Calculated properties

compound & case & method & remark & result \\
\hline
H-transfer step from adsorbed C2H6 to the Ir(111) surface, C2H6* → C2H5* + H* & - & optB88-vdW//rev-vdW-DF2 & not checked against measurements & ΔE_rxn (species adsorbed separately) -0.11 eV \\
one additional F atom incorporated in an amorphous Ta4N5 matrix & in one cell, at the highest saddle of the easiest endless path, with nearby atoms Ta 2.00, Ta 2.15, N 2.16, N 2.21 Å away, without zero-point energy & DFT-r2SCAN & not checked against measurements; for H in metallic glasses such barriers are mostly above the measured ones; a learned potential made the glass & Ea,perm (per atom, vs. F2 gas) -1.29 eV; diffusion barrier 3.08 eV \\
gas-phase dissociative ionization e⁻ + AlMe(SMe) → Al(SMe) + CH3⁺ + 2 e⁻ & - & PBE0-D3(BJ)//ωB97X-D3(BJ) & not checked against measurements & 0 K thermochemical threshold energy 11.81 eV \\
the gas-phase dissociative electron attachment e⁻ + MoH6 → MoH5 + H⁻ & - & ωB97M-V//ωB97X-D3(BJ) & not checked against measurements & 0 K thermochemical threshold energy 1.77 eV \\